Calculated properties

formula & symmetry & method & total magnetic moment per atom [μB per atom] \\
\hline
Cs3SnF5 & Cm & r²SCAN & 0.00 \\
Br6 Nb2 Ti1 & P1, #1 & r²SCAN+D4 & 0.00 \\